Relaxed structures from a DFT study of an ordered monolayer of the amine C4H11N (R-NH2 → RNH2*, R = butyl) on bare rutile GeO2(110)

They can include metastable forms, forms that only their symmetry keeps from distorting, and reference structures, such as a clean host or a free molecule. Many lattices were held, and may come from another functional. Learned potentials proposed many of the starting structures, and made any amorphous part.

A slab (12 C, 32 Ge, 33 H, 3 N and 64 O atoms), relaxed in rev-vdW-DF2 with the first 48 atoms held:
144
Lattice="-9.6114 8.4022 0 -4.6508 -3.3609 0 0 0 36" pbc="T T F"
O -6.474 -0.84 1
O -4.149 0.84 1
O -10.117 4.201 1
O -7.792 5.882 1
Ge -5.311 0 2.067
Ge -2.986 1.681 2.067
Ge -11.28 3.361 2.067
Ge -8.954 5.041 2.067
O -4.167 -1.585 2.162
O -1.841 0.096 2.162
O -6.456 1.584 2.163
O -10.135 1.776 2.162
O -4.131 3.264 2.163
O -7.81 3.457 2.162
O -12.424 4.944 2.163
O -10.099 6.625 2.163
Ge -2.327 -1.681 2.459
Ge -0.002 0 2.459
Ge -8.296 1.68 2.459
Ge -5.97 3.361 2.459
O -6.474 -0.841 3.44
O -4.149 0.84 3.44
O -10.117 4.2 3.44
O -7.792 5.881 3.44
O -2.328 -1.681 4.256
O -0.002 0 4.256
O -8.296 1.68 4.256
O -5.971 3.361 4.256
Ge -6.475 -0.841 5.282
Ge -4.149 0.84 5.282
Ge -10.118 4.201 5.282
Ge -7.792 5.881 5.282
O -4.598 -0.989 5.391
O -2.272 0.692 5.391
O -6.026 0.988 5.39
O -10.566 2.372 5.391
O -3.701 2.668 5.39
O -8.241 4.053 5.391
O -11.995 4.349 5.39
O -9.669 6.029 5.39
Ge -3.49 -2.521 5.512
Ge -1.165 -0.841 5.512
Ge -7.133 2.52 5.512
Ge -4.808 4.201 5.512
O -2.328 -1.681 6.677
O -0.002 -0.001 6.677
O -8.296 1.68 6.677
O -5.971 3.36 6.677
O -6.483 -0.832 7.276
O -4.154 0.847 7.274
O -10.124 4.21 7.294
O -7.795 5.887 7.291
Ge -5.328 -0.009 8.465
Ge -2.976 1.691 8.469
Ge -11.299 3.353 8.493
Ge -8.94 5.057 8.491
O -4.208 -1.537 8.563
O -1.876 0.148 8.565
O -6.426 1.541 8.586
O -10.17 1.826 8.568
O -4.101 3.22 8.588
O -7.847 3.505 8.565
O -12.396 4.901 8.589
O -10.067 6.585 8.59
Ge -2.332 -1.676 8.665
Ge -0.005 0.004 8.684
Ge -8.3 1.684 8.668
Ge -5.978 3.37 8.665
O -4.147 0.826 9.679
O -10.109 4.196 9.709
O -6.474 -0.84 9.773
O -7.788 5.875 9.809
O -2.345 -1.662 10.539
O -6.007 3.407 10.542
O -4.668 -3.339 10.563
O -8.31 1.702 10.552
Ge -4.158 0.839 11.456
Ge -10.124 4.221 11.489
Ge -6.502 -0.827 11.715
O -3.735 2.62 11.732
O -4.618 -0.919 11.836
O -2.339 0.723 11.792
O -5.976 0.996 11.764
O -11.946 4.356 11.795
Ge -7.788 5.896 11.818
O -9.682 5.988 11.816
Ge -3.496 -2.501 11.893
Ge -1.186 -0.83 11.882
O -10.554 2.448 11.853
Ge -7.134 2.538 11.867
O -8.312 4.072 11.878
Ge -4.819 4.205 11.872
O -2.353 -1.641 13.029
O -0.012 0.002 13.034
O -8.239 1.6 13.024
O -5.986 3.387 13.025
N -6.599 -0.674 13.78
H -6.981 0.29 13.875
N -7.917 6.011 13.878
H -8.645 6.74 14.001
H -5.624 -0.708 14.103
H -11.018 5 14.108
H -3.826 1.893 14.24
H -8.282 5.094 14.228
H -2.468 0.719 14.326
H -10.508 2.463 14.279
C -2.784 1.744 14.573
H -8.315 2.741 14.574
C -11.381 2.94 14.748
C -11.131 4.413 15.036
H -6.925 3.367 15.087
N -7.931 3.372 15.294
H -13.143 5.182 15.312
H -1.938 -1.297 15.446
H -10.163 4.469 15.564
H -6.915 5.771 15.699
C -12.205 5.092 15.891
C -2.676 2.003 16.074
H -5.22 -0.82 16.183
H -7.692 -0.339 16.3
C -11.749 6.484 16.333
H -5.546 -2.548 16.36
C -5.919 -1.547 16.642
H -3.368 1.307 16.583
C -8.202 2.824 16.628
H -7.996 1.732 16.683
H -5.49 3.717 16.688
H -9.28 2.941 16.841
H -12.426 4.463 16.776
H -10.821 6.424 16.929
H -2.898 -1.411 16.95
H -5.714 2.171 17.519
C -5.886 3.261 17.614
C -7.393 3.512 17.722
H -7.595 4.601 17.703
C -5.875 -1.38 18.16
H -6.199 -0.369 18.46
H -4.859 -1.536 18.555
H -8.683 0.259 18.723
H -1.891 1.257 18.655
H -7.747 3.145 18.702
C -5.114 3.798 18.818
H -9.918 1.523 18.934
H -5.453 3.316 19.749

A slab (12 C, 32 Ge, 33 H, 3 N and 64 O atoms), relaxed in rev-vdW-DF2 with the first 48 atoms held:
144
Lattice="4.6508 3.3609 0 -7.286 10.0826 0 0 0 36" pbc="T T F"
O 0.502 4.201 1
O 2.828 5.882 1
O -3.141 9.242 1
O -0.815 10.923 1
Ge -0.66 3.361 2.067
Ge 1.665 5.041 2.067
Ge -4.303 8.402 2.067
Ge -1.978 10.083 2.067
O 0.484 1.776 2.162
O 2.809 3.457 2.162
O -1.805 4.944 2.163
O 0.52 6.625 2.163
O -3.159 6.818 2.162
O -0.833 8.498 2.162
O -5.448 9.986 2.163
O -3.123 11.666 2.163
Ge 2.324 1.68 2.459
Ge 4.649 3.361 2.459
Ge -1.319 6.722 2.459
Ge 1.006 8.402 2.459
O 0.502 4.2 3.44
O 2.827 5.881 3.44
O -3.141 9.242 3.44
O -0.816 10.922 3.44
O 2.323 1.68 4.256
O 4.649 3.361 4.256
O -1.32 6.722 4.256
O 1.006 8.402 4.256
Ge 0.502 4.2 5.282
Ge 2.827 5.881 5.282
Ge -3.141 9.242 5.282
Ge -0.816 10.922 5.282
O 0.053 2.372 5.391
O 2.378 4.053 5.391
O -1.375 4.349 5.39
O 0.95 6.029 5.39
O -3.59 7.413 5.391
O -1.264 9.094 5.391
O -5.018 9.39 5.39
O -2.693 11.07 5.39
Ge 1.161 0.84 5.512
Ge 3.486 2.52 5.512
Ge -2.482 5.881 5.512
Ge -0.157 7.562 5.512
O 2.323 1.68 6.677
O 4.649 3.36 6.677
O -1.32 6.721 6.677
O 1.006 8.402 6.677
O 0.492 4.212 7.281
O 2.82 5.891 7.28
O -3.149 9.25 7.285
O -0.824 10.933 7.29
Ge -0.653 3.377 8.473
Ge 1.645 5.037 8.472
Ge -4.292 8.418 8.489
Ge -1.999 10.073 8.485
O 0.448 1.833 8.56
O 2.766 3.509 8.558
O -1.777 4.905 8.593
O 0.546 6.583 8.593
O -3.194 6.868 8.564
O -0.873 8.545 8.561
O -5.42 9.947 8.593
O -3.097 11.626 8.592
Ge 2.317 1.687 8.68
Ge 4.641 3.369 8.657
Ge -1.327 6.73 8.684
Ge 0.997 8.411 8.663
O 2.825 5.88 9.688
O -0.807 10.9 9.702
O 0.499 4.204 9.785
O -3.133 9.234 9.796
O 4.618 3.403 10.528
O 0.972 8.442 10.548
O 2.299 1.721 10.561
O -1.346 6.755 10.565
Ge 2.815 5.895 11.465
Ge -0.833 10.935 11.481
Ge 0.478 4.216 11.734
O -5.05 9.366 11.708
O -0.021 2.397 11.811
O 2.373 4.132 11.819
O -1.395 4.308 11.781
O 0.994 6.032 11.797
Ge -3.172 9.266 11.797
O -2.656 11.088 11.764
Ge 1.139 0.853 11.874
Ge 3.49 2.557 11.867
Ge -2.51 5.895 11.894
O -3.67 7.452 11.877
Ge -0.162 7.584 11.89
O -1.285 9.174 11.893
O 0.003 0.002 13.029
O 2.312 1.716 13.03
O -1.308 6.696 13.022
O 1.011 8.395 13.047
N 0.634 4.124 13.808
N -3.353 9.511 13.831
H 1.297 3.327 13.902
H -3.64 10.508 13.864
H 1.14 4.985 14.041
H -5.305 8.7 14.017
H -1.442 4.299 14.225
H -2.436 9.373 14.338
H -0.754 1.821 14.375
H -1.232 7.657 14.644
C -4.371 8.745 14.6
C -0.529 3.958 14.738
H -3.986 7.723 14.747
H -0.189 8.864 14.851
C -0.664 2.522 15.227
N -1.041 8.462 15.266
H -0.375 4.635 15.597
H 1.873 6.054 15.657
H -5.022 10.463 15.717
H 0.264 2.219 15.752
H 2.591 3.567 15.851
C -4.672 9.433 15.929
C 2.796 5.721 16.174
H -2.038 12.068 16.172
H -2.123 6.302 16.404
H -3.74 9.526 16.518
H 0.195 7.377 16.643
C -0.752 7.961 16.617
C 2.644 4.288 16.685
C -5.736 8.688 16.734
H -5.453 7.623 16.818
H -1.746 3.05 17.032
C -1.875 7.078 17.156
H 3.51 4.003 17.301
H 1.741 4.167 17.304
H -2.79 7.683 17.288
H -0.6 8.817 17.3
C -5.932 9.278 18.13
H -6.2 10.346 18.077
H -0.623 5.757 18.32
H -2.973 4.804 18.411
C -1.501 6.412 18.481
H -5.006 9.201 18.723
H -2.079 12.119 18.684
C -2.64 5.601 19.095
H -1.171 7.188 19.196
H -3.513 6.242 19.303
H -2.338 5.13 20.042

A slab (12 C, 32 Ge, 33 H, 3 N and 64 O atoms), relaxed in rev-vdW-DF2 with the first 48 atoms held:
144
Lattice="1.0078 8.4022 0 -8.2938 1.6804 0 0 0 36" pbc="T T F"
O -4.149 0.84 1
O -1.823 2.521 1
O 0.502 4.201 1
O -5.466 7.562 1
Ge -2.986 1.681 2.067
Ge -0.66 3.361 2.067
Ge -6.629 6.722 2.067
Ge -4.303 8.402 2.067
O -6.456 1.584 2.163
O -4.131 3.264 2.163
O -7.81 3.457 2.162
O -1.805 4.944 2.163
O -5.484 5.137 2.162
O 0.52 6.625 2.163
O -3.159 6.818 2.162
O -0.833 8.498 2.162
Ge -0.002 0 2.459
Ge -5.97 3.361 2.459
Ge -3.645 5.041 2.459
Ge -1.319 6.722 2.459
O -1.823 2.52 3.44
O 0.502 4.2 3.44
O -5.466 7.561 3.44
O -3.141 9.242 3.44
O -0.002 0 4.256
O -5.971 3.361 4.256
O -3.645 5.041 4.256
O -1.32 6.722 4.256
Ge -1.824 2.52 5.282
Ge 0.501 4.2 5.282
Ge -5.467 7.561 5.282
Ge -3.141 9.242 5.282
O -2.272 0.692 5.391
O 0.053 2.372 5.391
O -3.701 2.668 5.39
O -1.375 4.349 5.39
O -5.915 5.733 5.391
O -3.59 7.413 5.391
O -7.344 7.71 5.39
O -5.018 9.39 5.39
Ge -7.133 2.52 5.512
Ge -4.808 4.201 5.512
Ge -2.482 5.881 5.512
Ge -0.157 7.562 5.512
O -5.971 3.36 6.677
O -3.645 5.041 6.677
O -1.32 6.721 6.677
O 1.006 8.402 6.677
O -4.129 0.851 7.286
O -1.819 2.514 7.317
O 0.489 4.18 7.286
O -5.465 7.557 7.256
Ge -6.647 6.705 8.443
Ge -4.285 8.414 8.439
Ge -2.98 1.681 8.53
Ge -0.666 3.356 8.532
O -6.423 1.536 8.56
O -4.098 3.217 8.572
O -7.84 3.5 8.594
O -1.771 4.898 8.567
O -5.517 5.181 8.579
O 0.552 6.575 8.559
O -3.19 6.863 8.577
O -0.868 8.537 8.588
Ge -5.967 3.357 8.663
Ge -3.639 5.036 8.666
Ge -1.318 6.716 8.681
Ge 1.003 8.399 8.658
O -5.465 7.567 9.65
O -1.834 2.527 9.797
O 0.5 4.227 9.77
O -3.154 9.23 9.772
O -5.944 3.336 10.538
O -3.605 5.019 10.543
O 0.996 8.381 10.534
O -1.309 6.692 10.561
Ge -5.455 7.549 11.421
O 0.054 2.386 11.711
Ge -1.816 2.506 11.691
O -5.875 5.771 11.671
Ge -7.758 5.881 11.685
Ge -3.158 9.228 11.679
O -5.044 9.333 11.721
O -2.313 0.684 11.778
Ge -7.144 2.518 11.821
O -3.681 2.63 11.823
Ge -4.783 4.198 11.849
O -3.651 7.423 11.83
O -7.258 7.69 11.813
O -1.33 4.301 11.874
Ge -2.464 5.857 11.9
Ge -0.149 7.549 11.883
O 0.002 0.031 13.024
O -5.989 3.375 13.009
O -3.659 5.04 13.033
O -1.29 6.697 13.04
H -7.019 4.731 13.743
N -1.712 2.213 13.845
N -7.466 5.68 13.753
H -4.553 9.356 13.801
N -4.532 0.935 13.852
H -2.256 1.348 13.931
H -0.749 1.854 13.963
H -4.309 1.9 14.13
H -5.606 6.571 14.098
H -0.1 3.967 14.182
H -7.027 7.631 14.421
C -6.619 6.614 14.537
H -3.463 7.355 14.529
H -1.76 4.192 14.616
H -3.211 3.305 14.841
H -2 8.247 14.847
C -2.117 3.182 14.889
C -3.098 8.341 14.862
H -6.448 4.046 15.695
H -4.888 4.845 15.787
C -6.548 6.201 16.009
C -5.897 4.833 16.241
H -4.714 8.746 16.241
H -0.568 2.606 16.293
C -1.662 2.774 16.288
C -3.609 8.681 16.258
H -7.565 6.219 16.446
H -4.262 1.286 16.554
H -2.116 1.801 16.557
H -5.976 6.972 16.556
H -3.501 6.651 16.98
H -1.509 4.771 17.096
H -3.112 4.054 17.242
C -2.036 3.828 17.332
H -2.054 7.607 17.304
C -3.16 7.653 17.297
C -5.822 4.461 17.722
H -5.363 3.469 17.869
H -6.826 4.426 18.174
H -5.23 5.194 18.294
H -4.776 7.978 18.729
C -3.673 7.962 18.702
C -1.725 3.401 18.765
H -0.649 3.205 18.902
H -2.266 2.478 19.03
H -3.322 8.949 19.045
H -3.332 7.213 19.434
H -2.016 4.178 19.488

A slab (12 C, 32 Ge, 33 H, 3 N and 64 O atoms), relaxed in rev-vdW-DF2 with the first 48 atoms held:
144
Lattice="4.6508 3.3609 0 -7.286 10.0826 0 0 0 36" pbc="T T F"
O 0.502 4.201 1
O 2.828 5.882 1
O -3.141 9.242 1
O -0.815 10.923 1
Ge -0.66 3.361 2.067
Ge 1.665 5.041 2.067
Ge -4.303 8.402 2.067
Ge -1.978 10.083 2.067
O 0.484 1.776 2.162
O 2.809 3.457 2.162
O -1.805 4.944 2.163
O 0.52 6.625 2.163
O -3.159 6.818 2.162
O -0.833 8.498 2.162
O -5.448 9.986 2.163
O -3.123 11.666 2.163
Ge 2.324 1.68 2.459
Ge 4.649 3.361 2.459
Ge -1.319 6.722 2.459
Ge 1.006 8.402 2.459
O 0.502 4.2 3.44
O 2.827 5.881 3.44
O -3.141 9.242 3.44
O -0.816 10.922 3.44
O 2.323 1.68 4.256
O 4.649 3.361 4.256
O -1.32 6.722 4.256
O 1.006 8.402 4.256
Ge 0.502 4.2 5.282
Ge 2.827 5.881 5.282
Ge -3.141 9.242 5.282
Ge -0.816 10.922 5.282
O 0.053 2.372 5.391
O 2.378 4.053 5.391
O -1.375 4.349 5.39
O 0.95 6.029 5.39
O -3.59 7.413 5.391
O -1.264 9.094 5.391
O -5.018 9.39 5.39
O -2.693 11.07 5.39
Ge 1.161 0.84 5.512
Ge 3.486 2.52 5.512
Ge -2.482 5.881 5.512
Ge -0.157 7.562 5.512
O 2.323 1.68 6.677
O 4.649 3.36 6.677
O -1.32 6.721 6.677
O 1.006 8.402 6.677
O 0.499 4.204 7.29
O 2.825 5.883 7.291
O -3.145 9.247 7.275
O -0.822 10.925 7.278
Ge -0.646 3.373 8.491
Ge 1.647 5.029 8.488
Ge -4.321 8.394 8.465
Ge -1.969 10.093 8.473
O 0.45 1.823 8.572
O 2.774 3.5 8.573
O -1.775 4.899 8.582
O 0.551 6.582 8.584
O -3.195 6.867 8.566
O -0.872 8.548 8.57
O -5.421 9.941 8.581
O -3.093 11.622 8.586
Ge 2.317 1.684 8.676
Ge 4.645 3.363 8.672
Ge -1.32 6.72 8.671
Ge 1.002 8.407 8.669
O 2.836 5.863 9.704
O -3.155 9.243 9.679
O 0.508 4.194 9.806
O -5.466 7.568 9.779
O -3.659 5.072 10.544
O -1.318 6.72 10.545
O 2.297 1.701 10.559
O 4.637 3.373 10.556
Ge 2.822 5.882 11.484
Ge -3.157 9.244 11.456
O -1.329 9.1 11.732
Ge -0.833 10.918 11.727
Ge 0.483 4.213 11.806
O -1.405 4.305 11.755
O 1.01 6.044 11.792
O -3.583 7.482 11.816
O -4.969 9.373 11.825
O -2.712 11.011 11.773
Ge 1.148 0.84 11.901
O -0.021 2.393 11.878
Ge 3.479 2.521 11.884
O 2.374 4.121 11.881
Ge -2.479 5.894 11.876
Ge -0.155 7.583 11.865
O 2.308 1.691 13.033
O -3.69 5.12 13.029
O -1.281 6.702 13.028
O -2.597 13.372 13.037
N 0.335 4.463 13.836
N -0.787 10.749 13.812
H 0.004 5.448 13.858
H -4.601 6.783 13.93
H -2.146 9.172 13.947
H -1.603 3.675 14.13
H -5.262 8.328 14.191
H 1.268 4.369 14.316
H -2.815 10.776 14.401
C -1.945 10.107 14.496
H 2.481 2.662 14.636
C -0.628 3.67 14.644
H -0.255 2.634 14.699
H 3.541 3.854 14.812
N 2.703 3.459 15.257
H 1.159 7.377 15.451
H -2.781 7.883 15.767
H -1.027 5.354 15.924
C -1.671 9.718 15.946
C -0.775 4.282 16.037
H -0.689 9.217 16.005
H -5.217 11.118 16.27
H -3.742 9.246 16.38
H 0.203 4.238 16.547
C 1.384 7.459 16.529
C -2.752 8.754 16.451
C 3.044 2.933 16.588
H -1.621 10.614 16.594
H -3.212 12.596 16.61
H 2.838 5.859 16.702
H -3.354 5.165 16.799
C -1.864 3.59 16.867
C 2.074 1.842 17.032
H 1.044 2.243 17.059
H 0.61 6.906 17.084
H 3.035 3.756 17.329
H -1.666 3.753 17.941
C -2.516 8.271 17.88
H -1.558 7.732 17.959
H -5.718 9.368 18.093
H -3.315 7.589 18.211
H -3.796 11.005 18.377
C -4.847 11.345 18.399
H -2.483 9.114 18.59
C -5.751 10.191 18.828
H 0.485 0.434 18.91
H 2.398 2.066 19.157
H -5.45 9.78 19.804

A slab (8 C, 24 Ge, 22 H, 2 N and 48 O atoms), relaxed in rev-vdW-DF2 with the first 36 atoms held:
104
Lattice="6.9763 5.0413 0 -3.643 5.0413 0 0 0 36" pbc="T T F"
O 0.502 4.201 1
O 2.828 5.882 1
O 5.153 7.562 1
Ge -0.66 3.361 2.067
Ge 1.665 5.041 2.067
Ge 3.99 6.722 2.067
O 0.484 1.776 2.162
O 2.809 3.457 2.162
O -1.805 4.944 2.163
O 5.135 5.137 2.162
O 0.52 6.625 2.163
O 2.846 8.305 2.163
Ge 2.324 1.68 2.459
Ge 4.649 3.361 2.459
Ge 6.975 5.041 2.459
O 0.502 4.2 3.44
O 2.827 5.881 3.44
O 5.153 7.561 3.44
O 2.323 1.68 4.256
O 4.649 3.361 4.256
O 6.974 5.041 4.256
Ge 0.502 4.2 5.282
Ge 2.827 5.881 5.282
Ge 5.152 7.561 5.282
O 0.053 2.372 5.391
O 2.378 4.053 5.391
O -1.375 4.349 5.39
O 4.704 5.733 5.391
O 0.95 6.029 5.39
O 3.276 7.71 5.39
Ge 1.161 0.84 5.512
Ge 3.486 2.52 5.512
Ge 5.811 4.201 5.512
O 2.323 1.68 6.677
O 4.649 3.36 6.677
O 6.974 5.041 6.677
O -1.809 2.542 7.296
O 0.477 4.193 7.297
O 2.822 5.887 7.259
Ge 1.641 5.031 8.448
Ge 4.006 6.736 8.444
O 0.448 1.824 8.581
Ge -0.662 3.365 8.554
O 2.77 3.506 8.555
O -1.776 4.905 8.601
O 5.102 5.189 8.559
O 0.548 6.581 8.575
O 2.878 8.263 8.579
Ge 2.319 1.687 8.674
Ge 4.644 3.366 8.659
Ge 6.971 5.045 8.676
O 2.829 5.874 9.654
O 0.519 4.206 9.792
O 5.143 7.551 9.783
O 4.626 3.385 10.533
O 2.311 1.716 10.552
O 6.953 5.056 10.557
Ge 2.821 5.889 11.426
Ge 0.497 4.226 11.717
O 1.005 6.045 11.727
Ge 5.122 7.565 11.695
O 0.036 2.424 11.844
O 2.378 4.132 11.843
O -1.378 4.331 11.789
O 4.631 5.742 11.75
O 3.248 7.664 11.753
Ge 1.15 0.852 11.862
Ge 3.489 2.543 11.871
Ge 5.789 4.204 11.882
O 6.945 5.071 13.037
O -1.29 6.69 13.02
O 1.005 8.399 13.04
N 5.117 7.379 13.768
H -1.09 1.647 13.869
N 0.539 4.593 13.851
H 1.291 5.289 13.911
H -0.321 5.169 13.959
H -1.565 3.242 14.145
H 3.664 5.921 14.139
H 0.632 2.564 14.414
H 3.113 7.619 14.377
C 3.939 6.911 14.544
H 2.893 3.63 14.637
C 0.759 3.544 14.891
C 2.168 3.57 15.469
H -1.516 6.477 15.648
H 0.007 3.658 15.694
H 0.9 7.222 15.703
H -0.668 0.95 15.789
H 5.057 4.761 15.849
C 4.286 6.768 16.027
H 2.308 4.463 16.107
C 2.451 2.292 16.267
C 5.368 5.719 16.302
H 4.593 7.754 16.43
H 3.363 6.497 16.572
C 0.286 7.171 16.619
H 0.478 6.208 17.12
H 1.834 2.27 17.185
H 0.633 7.969 17.297
C 5.652 5.54 17.792
H 6.423 4.772 17.965
H -0.967 1.438 18.246
H 4.745 5.234 18.34

A slab (8 C, 24 Ge, 22 H, 2 N and 48 O atoms), relaxed in rev-vdW-DF2 with the first 36 atoms held:
104
Lattice="-8.2938 1.6804 0 1.3176 -6.7217 0 0 0 36" pbc="T T F"
O -0.506 -4.201 1
O -6.474 -0.84 1
O -4.149 0.84 1
Ge -1.668 -5.041 2.067
Ge 0.657 -3.361 2.067
Ge -5.311 0 2.067
O -5.138 -5.138 2.163
O -2.813 -3.458 2.163
O -6.492 -3.265 2.162
O -0.488 -1.777 2.163
O -4.167 -1.585 2.162
O -1.841 0.096 2.162
Ge -4.652 -3.361 2.459
Ge -2.327 -1.681 2.459
Ge -0.002 0 2.459
O -0.506 -4.202 3.44
O -6.474 -0.841 3.44
O -4.149 0.84 3.44
O -4.653 -3.361 4.256
O -2.328 -1.681 4.256
O -0.002 0 4.256
Ge -0.506 -4.202 5.282
Ge -6.475 -0.841 5.282
Ge -4.149 0.84 5.282
O -0.955 -6.03 5.391
O -2.383 -4.053 5.39
O -6.923 -2.669 5.391
O -0.058 -2.373 5.39
O -4.598 -0.989 5.391
O -6.026 0.988 5.39
Ge -5.816 -4.201 5.512
Ge -3.49 -2.521 5.512
Ge -1.165 -0.841 5.512
O -4.653 -3.361 6.677
O -2.328 -1.681 6.677
O -0.002 -0.001 6.677
O -0.516 -4.19 7.261
O -6.464 -0.814 7.295
O -4.177 0.84 7.298
Ge -7.625 -1.664 8.443
Ge -1.693 -5.048 8.452
O -1.88 0.149 8.547
O -5.112 -5.175 8.606
O -2.786 -3.495 8.589
O -6.529 -3.213 8.56
O -0.459 -1.818 8.585
O -4.206 -1.533 8.567
Ge -5.314 0.007 8.553
Ge 1.308 -6.716 8.668
Ge -4.659 -3.351 8.673
Ge -2.336 -1.667 8.663
O -0.5 -4.215 9.659
O -2.811 -5.878 9.793
O -6.484 -0.856 9.779
O 1.282 -6.696 10.549
O -2.362 -1.611 10.538
O -4.677 -3.316 10.552
Ge -0.523 -4.186 11.433
Ge -2.843 -5.841 11.724
O -2.338 -4.019 11.722
O -0.092 -2.418 11.724
Ge -6.51 -0.835 11.684
O -6.033 0.983 11.746
O -6.993 -2.654 11.774
O -0.961 -5.937 11.855
Ge -5.824 -4.189 11.867
Ge -3.499 -2.467 11.857
O -4.641 -0.927 11.861
Ge -1.172 -0.822 11.883
O -4.642 -3.342 13.026
O -2.332 -1.656 13.023
O -8.259 1.643 13.043
N -2.993 -5.505 13.825
H -3.378 -4.535 13.787
N -6.682 -0.821 13.8
H 0.591 -4.324 14.005
H -6.922 0.172 13.97
H -5.741 -1.08 14.125
H -0.925 -5.762 14.18
H -5.093 0.666 14.18
H -0.368 -2.853 14.388
C 0.61 -3.347 14.509
C -1.85 -5.677 14.766
H -3.551 -1.054 14.913
H -1.783 -4.783 15.408
H -6.463 -3.838 15.646
H -5.267 -2.556 15.641
H -1.239 -0.662 15.646
C -3.335 -0.218 15.602
C -7.318 -1.891 15.977
C -6.18 -2.901 16.159
H -4.189 -0.102 16.302
C -2.065 -0.571 16.376
H 0.079 -3.946 16.502
H -2.464 -2.705 16.49
H -7.068 -0.925 16.46
H -1.796 0.255 17.061
C -2.214 -1.869 17.166
C -5.869 -3.172 17.629
H -5.047 -3.896 17.741
H -1.289 -2.128 17.703
H -3.023 -1.794 17.911
H -6.75 -3.581 18.152
H -5.573 -2.249 18.155

A slab (8 C, 24 Ge, 22 H, 2 N and 48 O atoms), relaxed in rev-vdW-DF2 with the first 36 atoms held:
104
Lattice="-8.2938 1.6804 0 1.3176 -6.7217 0 0 0 36" pbc="T T F"
O -0.506 -4.201 1
O -6.474 -0.84 1
O -4.149 0.84 1
Ge -1.668 -5.041 2.067
Ge 0.657 -3.361 2.067
Ge -5.311 0 2.067
O -5.138 -5.138 2.163
O -2.813 -3.458 2.163
O -6.492 -3.265 2.162
O -0.488 -1.777 2.163
O -4.167 -1.585 2.162
O -1.841 0.096 2.162
Ge -4.652 -3.361 2.459
Ge -2.327 -1.681 2.459
Ge -0.002 0 2.459
O -0.506 -4.202 3.44
O -6.474 -0.841 3.44
O -4.149 0.84 3.44
O -4.653 -3.361 4.256
O -2.328 -1.681 4.256
O -0.002 0 4.256
Ge -0.506 -4.202 5.282
Ge -6.475 -0.841 5.282
Ge -4.149 0.84 5.282
O -0.955 -6.03 5.391
O -2.383 -4.053 5.39
O -6.923 -2.669 5.391
O -0.058 -2.373 5.39
O -4.598 -0.989 5.391
O -6.026 0.988 5.39
Ge -5.816 -4.201 5.512
Ge -3.49 -2.521 5.512
Ge -1.165 -0.841 5.512
O -4.653 -3.361 6.677
O -2.328 -1.681 6.677
O -0.002 -0.001 6.677
O -0.509 -4.196 7.26
O -6.458 -0.824 7.298
O -4.173 0.83 7.297
Ge -1.69 -5.051 8.446
Ge -7.62 -1.667 8.449
O -5.108 -5.18 8.594
O -2.783 -3.5 8.577
O -6.527 -3.218 8.571
O -0.456 -1.823 8.57
O -4.203 -1.538 8.58
Ge -5.313 0.001 8.555
O -1.877 0.146 8.556
Ge -4.656 -3.358 8.671
Ge -2.331 -1.672 8.66
Ge -0.004 -0.002 8.668
O -0.507 -4.209 9.658
O -2.814 -5.875 9.79
O -6.487 -0.846 9.789
O -2.338 -1.635 10.533
O -0.015 -0.015 10.546
O -4.661 -3.35 10.551
Ge -0.51 -4.202 11.431
Ge -2.833 -5.855 11.712
O -2.337 -4.033 11.715
O -6.986 -2.682 11.727
Ge -6.494 -0.851 11.71
Ge -3.496 -2.484 11.839
O -0.071 -2.44 11.775
O -4.612 -0.934 11.818
O -6.016 0.966 11.816
O -0.959 -5.95 11.857
Ge -5.829 -4.214 11.872
Ge -1.163 -0.845 11.887
O -4.668 -3.325 13.021
O -2.331 -1.688 13.015
O -8.281 1.647 13.038
H -2.673 -4.433 13.782
H -5.754 -1.954 13.794
N -6.44 -1.162 13.78
N -2.831 -5.444 13.899
H 0.172 -4.066 14.011
H -6.001 -0.361 14.238
H -0.903 -6.161 14.324
H -3.79 -5.461 14.27
H -0.078 -2.351 14.448
C 0.619 -3.198 14.525
H -3.833 -1.301 14.746
C -1.841 -5.989 14.873
H -7.029 -3.987 15.477
C -3.599 -0.564 15.531
H -1.654 -5.224 15.649
H -5.562 -3.051 15.707
H -1.576 -1.229 15.779
C -7.396 -1.914 15.973
C -6.578 -3.203 16.113
H -4.506 -0.394 16.148
H -3.062 -3.225 16.186
C -2.482 -1.14 16.404
H -0.078 -3.726 16.475
H -6.897 -1.079 16.505
C -2.843 -2.502 16.992
H -2.238 -0.434 17.219
H -5.881 -4.596 17.647
C -6.487 -3.681 17.561
H -2.025 -2.909 17.607
H -3.739 -2.44 17.631
H 0.807 -5.583 17.969
H -6.03 -2.916 18.21

A slab (4 C, 16 Ge, 11 H, 1 N and 32 O atoms), relaxed in rev-vdW-DF2 with the first 24 atoms held:
64
Lattice="-5.9684 3.3609 0 -4.6508 -3.3609 0 0 0 36" pbc="T T F"
O -6.474 -0.84 1
O -4.149 0.84 1
Ge -5.311 0 2.067
Ge -2.986 1.681 2.067
O -4.167 -1.585 2.162
O -8.781 -0.097 2.163
O -1.841 0.096 2.162
O -6.456 1.584 2.163
Ge -2.327 -1.681 2.459
Ge -0.002 0 2.459
O -6.474 -0.841 3.44
O -4.149 0.84 3.44
O -2.328 -1.681 4.256
O -0.002 0 4.256
Ge -6.475 -0.841 5.282
Ge -4.149 0.84 5.282
O -4.598 -0.989 5.391
O -8.351 -0.693 5.39
O -2.272 0.692 5.391
O -6.026 0.988 5.39
Ge -3.49 -2.521 5.512
Ge -1.165 -0.841 5.512
O -2.328 -1.681 6.677
O -0.002 -0.001 6.677
O -6.465 -0.854 7.281
O -4.141 0.828 7.283
Ge -5.294 0.003 8.476
Ge -2.996 1.663 8.477
O -4.195 -1.545 8.596
O -8.744 -0.15 8.556
O -1.871 0.134 8.595
O -6.419 1.53 8.555
Ge -8.29 1.671 8.672
Ge -5.961 3.347 8.67
O -6.483 -0.828 9.69
O -4.154 0.845 9.79
O -5.928 3.299 10.543
O -8.269 1.641 10.554
Ge -6.459 -0.862 11.469
O -2.237 0.723 11.748
O -4.639 -1.007 11.758
Ge -4.125 0.819 11.752
O -8.269 -0.729 11.857
Ge -9.446 0.813 11.876
O -6.018 0.897 11.867
Ge -7.112 2.495 11.887
O -2.367 -1.634 13.035
O -5.938 3.317 13.02
N -4.043 0.576 13.812
H -3.389 -0.238 13.883
H -6.317 -1.461 14.018
H -4.981 0.229 14.044
H -8.8 -0.753 14.346
C -3.701 1.69 14.748
C -6.855 -1.513 14.984
H -4.149 -2.231 15.246
H -1.6 -0.216 15.266
H -6.714 -0.537 15.49
H -4.192 1.478 15.716
C -1.559 0.739 15.819
C -4.754 -2.305 16.163
H -4.675 -1.355 16.719
H -2.146 0.605 16.747
H -4.311 -3.093 16.792
